Computed values

orthorhombic silicon carbodiimide nitride (Si2CN4) (Aea2), interstitial Ru (Ru_i) / DFT (r2SCAN) (remark: this charge state isn't settled) / d_min(Ru–N), q = +2 2.12 Å